First-principles data

the aqueous complexation reaction [Mn(H2O)6]³⁺ + C2H3O2⁻ = [Mn(C2H3O2)(H2O)5]²⁺ + H2O (ligand, in any protonation state: acetate) was studied in r2SCAN-D4/SMD//B3LYP-D4 with no outer waters (remark: the same calculation in ωB97M-V/SMD missed its lab check; the method's mean absolute error on like measurements is 10.1 log units), where its log10 of the association constant at 25 °C equals 21.1. Within LC-ωPBE-D3(BJ)/SMD//B3LYP-D4 with no outer waters, [Cu(NH2OH)2(H2O)]⁺(aq) + NH2OH(aq) ⇌ [Cu(NH2OH)3]⁺(aq) + H2O (ligand, in any protonation state: hydroxylamine) (remark: the same calculation in ωB97M-V/SMD missed its lab check; the method's mean absolute error on like measurements is 10.4 log units) is found to have a log10 of the association constant at 25 °C of 1.5. the reaction [Sc(C6H4O2)(H2O)4]⁺ + C6H4O2²⁻ ⇌ [Sc(C6H4O2)2(H2O)2]⁻ + 2 H2O in aqueous solution (ligand, in any protonation state: catecholate) was studied in LC-ωPBE-D3(BJ)/SMD//B3LYP-D4 with no outer waters (remark: the same calculation in ωB97M-V/SMD missed its lab check; the method's mean absolute error on like measurements is 10.4 log units), where its log10 of the association constant at 25 °C equals 27.6. Within ωB97M-V/SMD//B3LYP-D4 with no outer waters, aqueous complex formation ([Zn(H2O)6]^2+ + C6H18N4 = [Zn(C6H18N4)(H2O)2]^2+ + 4 H2O) (ligand, in any protonation state: triethylenetetramine) (remark: this method missed its lab check; the method's mean absolute error on like measurements is 9.3 log units) is found to have a log10 of the association constant at 25 °C of 24.7 and a standard Gibbs free energy of reaction at 25 °C of -140.9 kJ/mol. Within PBE0-D3(BJ)/SMD//B3LYP-D4 with 12 explicit outer waters, the aqueous equilibrium [Ru(H2O)6]²⁺ + Br⁻ ⇌ [RuBr(H2O)5]⁺ + H2O (remark: the same calculation in ωB97M-V/SMD missed its lab check; the method's mean absolute error on like measurements is 3.3 log units; a structure keeps a stray imaginary mode) is found to have a log10 of the association constant at 25 °C of 1.9. the aqueous equilibrium [Cu(NO3)2(H2O)2]⁻ + NO3⁻ ⇌ [Cu(NO3)3]²⁻ + 2 H2O (ligand, in any protonation state: nitrate) was studied in r2SCAN-D4/SMD//B3LYP-D4 with no outer waters (remark: the same calculation in ωB97M-V/SMD missed its lab check; the method's mean absolute error on like measurements is 10.1 log units), where its log10 of the association constant at 25 °C equals 1.0. Within r2SCAN-D4/SMD//B3LYP-D4 with no outer waters, the ligand exchange reaction [Cd(C3H4N2)(H2O)5]²⁺ + C3H4N2 → [Cd(C3H4N2)2(H2O)4]²⁺ + H2O in water (ligand, in any protonation state: imidazole) (remark: the same calculation in ωB97M-V/SMD missed its lab check; the method's mean absolute error on like measurements is 10.1 log units) is found to have a log10 of the association constant at 25 °C of 2.4. Within r2SCAN-D4/SMD//B3LYP-D4 with 12 explicit outer waters, the aqueous equilibrium [Ru(C5H7O2)(H2O)4]²⁺ + C5H7O2⁻ ⇌ [Ru(C5H7O2)2(H2O)2]⁺ + 2 H2O (ligand, in any protonation state: acetylacetonate) (remark: the same calculation in ωB97M-V/SMD missed its lab check; the method's mean absolute error on like measurements is 2.9 log units) is found to have a log10 of the association constant at 25 °C of 15.0. Within r2SCAN-D4/SMD//B3LYP-D4 with 12 explicit outer waters, the ligand exchange reaction [Mn(C2H3N3)(H2O)5]²⁺ + C2H3N3 → [Mn(C2H3N3)2(H2O)4]²⁺ + H2O in water (ligand, in any protonation state: 1,2,4-triazole) (remark: the same calculation in ωB97M-V/SMD missed its lab check; the method's mean absolute error on like measurements is 2.9 log units) is found to have a log10 of the association constant at 25 °C of 0.2. Within DLPNO-CCSD(T)/CBS//B3LYP-D4 plus ωB97M-V/SMD solvation with no outer waters, the aqueous complexation reaction [In(H2O)6]³⁺ + CN⁻ = [In(CN)(H2O)5]²⁺ + H2O (ligand, in any protonation state: cyanide) (remark: the same calculation in ωB97M-V/SMD missed its lab check; the method's mean absolute error on like measurements is 9.5 log units) is found to have a log10 of the association constant at 25 °C of 17.1. the aqueous equilibrium [Pd(H2O)4]²⁺ + I⁻ ⇌ [PdI(H2O)3]⁺ + H2O was studied in r2SCAN-D4/SMD//B3LYP-D4 with no outer waters (remark: the same calculation in ωB97M-V/SMD missed its lab check; the method's mean absolute error on like measurements is 10.1 log units), where its log10 of the association constant at 25 °C equals 16.2. aqueous complex formation ([Pd(C2H8N2)(H2O)2]^2+ + C2H8N2 = [Pd(C2H8N2)2]^2+ + 2 H2O) (ligand, in any protonation state: ethylenediamine) was studied in ωB97M-V/SMD//B3LYP-D4 with no outer waters (remark: this method missed its lab check; the method's mean absolute error on like measurements is 9.3 log units), where its log10 of the association constant at 25 °C equals 24.7 and its standard Gibbs free energy of reaction at 25 °C equals -140.7 kJ/mol. the ligand-exchange equilibrium [V(H2O)6]³⁺ + SO4²⁻ ⇄ [V(SO4)(H2O)5]⁺ + H2O in aqueous medium (ligand, in any protonation state: sulfate) was studied in ωB97M-V/SMD//B3LYP-D4 with 12 explicit outer waters (remark: this method missed its lab check; the method's mean absolute error on like measurements is 2.5 log units), where its log10 of the association constant at 25 °C equals 5.0 and its standard Gibbs free energy of reaction at 25 °C equals -28.5 kJ/mol. the aqueous equilibrium [Sn(H2O)5]²⁺ + I⁻ ⇌ [SnI(H2O)5]⁺ was studied in r2SCAN-D4/SMD//B3LYP-D4 with 12 explicit outer waters (remark: the same calculation in ωB97M-V/SMD missed its lab check; the method's mean absolute error on like measurements is 2.9 log units), where its log10 of the association constant at 25 °C equals -4.2. Within DLPNO-CCSD(T)/CBS//B3LYP-D4 plus ωB97M-V/SMD solvation with no outer waters, aqueous complex formation ([Hg(C2H3N3)(H2O)5]^2+ + C2H3N3 = [Hg(C2H3N3)2(H2O)3]^2+ + 2 H2O) (ligand, in any protonation state: 1,2,4-triazole) (remark: the same calculation in ωB97M-V/SMD missed its lab check; the method's mean absolute error on like measurements is 9.5 log units; a structure keeps a stray imaginary mode) is found to have a log10 of the association constant at 25 °C of 8.7. Within LC-ωPBE-D3(BJ)/SMD//B3LYP-D4 with no outer waters, [Ir(H2O)6]³⁺(aq) + C3H4N2(aq) ⇌ [Ir(C3H4N2)(H2O)5]³⁺(aq) + H2O (ligand, in any protonation state: imidazole) (remark: the same calculation in ωB97M-V/SMD missed its lab check; the method's mean absolute error on like measurements is 10.4 log units) is found to have a log10 of the association constant at 25 °C of 16.3.